Computed values

Formula  Space group  System  Theory  Remark  Result
ZnInGaO4  R3m  Li on Zn's site, ordered model, charge -1, no free-carrier scattering, 1e20 defects/cm³, averaged over directions  PBEsol (partly with r²SCAN force constants) + T-matrix and Boltzmann transport  the same calculation in r2SCAN missed its lab check on dopants that give free carriers; the defect's scattering is probably a little low; the real, disordered material conducts heat much less well  phonon thermal conductivity at 300 K with mean free paths limited to 20 nm by boundary scattering 4.94 W/m-K; phonon thermal conductivity at 300 K with mean free paths limited to 100 nm by boundary scattering 8.59 W/m-K; phonon thermal conductivity at 300 K with mean free paths limited to 1000 nm by boundary scattering 14.7 W/m-K
4H-SiC  P6₃mc  Nb replacing C (Nb_{C}), polytype 4H, C k-site, q = +2, 1 unpaired e⁻, Nb relaxed off-site, carrier scattering excluded, N_def = 1E20/cm³, directional avg.  PBEsol (partly with r²SCAN force constants) + T-matrix and Boltzmann transport  the same calculation in r2SCAN missed its lab check on dopants that give free carriers; the defect's scattering is probably a little low; leaves out scattering by the defect's spin or reorientation; from a small supercell, whose images affect the defect strongly  phonon thermal conductivity at 300 K with mean free paths limited to 20 nm by boundary scattering 19.5 W/m-K; phonon thermal conductivity at 300 K with mean free paths limited to 100 nm by boundary scattering 34.2 W/m-K; phonon thermal conductivity at 300 K with mean free paths limited to 1000 nm by boundary scattering 54.2 W/m-K
sapphire (Al₂O₃)  -  Na in an interstitial position (Naᵢ), direction-averaged, defect charge +1, carrier-phonon scattering not included  r²SCAN + T-matrix and Boltzmann transport  this method missed its lab check on dopants that give free carriers; the defect's scattering is probably a little low  lattice thermal conductivity at 300 K for a defect concentration of 1 × 10¹⁷ cm⁻³ 39.5 W/m-K; k_L (300 K, defect conc. 1e18 cm⁻³) 39.4 W/m-K; lattice heat conductivity for 1 × 10¹⁹ defects per cubic centimeter at 300 K 38.8 W/m-K; κ_latt(300 K) at a defect concentration of 1×10²⁰ cm⁻³ 34.2 W/m-K; lattice thermal conductivity at 300 K for a defect concentration of 1 × 10²¹ cm⁻³ 22.4 W/m-K
rutile SnO₂  P4₂/mnm  Al replacing Sn (Al_{Sn}), charge state -1, free-carrier scattering neglected, defect concentration 1 × 10²⁰ cm⁻³, directionally averaged  r²SCAN + T-matrix and Boltzmann transport  this method missed its lab check on dopants that give free carriers  κ_L (300 K, defect mass perturbation only) 40.6 W/m-K
w-InN  -  H replacing N (H_{N}), charge state +2, free-carrier scattering neglected, defect concentration 1 × 10²⁰ cm⁻³, directionally averaged  HSE06 (partly with r²SCAN force constants) + T-matrix and Boltzmann transport  the same calculation in r2SCAN missed its lab check on dopants that give free carriers; the defect's scattering is probably a little low; rough, as an atom is too loosely held to be harmonic  lattice thermal conductivity at 300 K with defect scattering from force-constant changes only 41.2 W/m-K
zinc-blende GeSi  -  O replacing Ge (O_{Ge}), ordered model, charge state 0, off-center O after relaxation, akin to a vacancy–interstitial complex, defect density 1e20 cm^-3  PBEsol (partly with r²SCAN force constants) + T-matrix and Boltzmann transport  the same calculation in r2SCAN missed its lab check; from a small supercell, whose images affect the defect strongly; the real, disordered material conducts heat much less well; sensitive to a small gap between the defect's levels  phonon thermal conductivity at 300 K with mean free paths limited to 20 nm by boundary scattering 5.87 W/m-K; phonon thermal conductivity at 300 K with mean free paths limited to 100 nm by boundary scattering 10.0 W/m-K; phonon thermal conductivity at 300 K with mean free paths limited to 1000 nm by boundary scattering 16.4 W/m-K
zinc-blende AlAs  F-43m  O replacing As (O_{As}), defect charge +1, O in a relaxed off-site position, scattering by free carriers excluded, 1e20 defects per cm³  PBEsol (partly with r²SCAN force constants) + T-matrix and Boltzmann transport  the same calculation in r2SCAN missed its lab check on dopants that give free carriers  κ_L (300 K, defect mass perturbation only) 48.0 W/m-K
zinc-blende GaAs  F-43m  P replacing Ga (P_{Ga}), q = +1, S = 1/2, n_def = 1 × 10²⁰ cm⁻³, no scattering by free electrons or holes  PBEsol (partly with r²SCAN force constants) + T-matrix and Boltzmann transport  the same calculation in r2SCAN missed its lab check on dopants that give free carriers; the defect's scattering is probably a little low; leaves out scattering by the defect's spin or reorientation; from a small supercell, whose images affect the defect strongly  phonon thermal conductivity at 300 K with mean free paths limited to 20 nm by boundary scattering 4.73 W/m-K; phonon thermal conductivity at 300 K with mean free paths limited to 100 nm by boundary scattering 8.52 W/m-K; phonon thermal conductivity at 300 K with mean free paths limited to 1000 nm by boundary scattering 13.3 W/m-K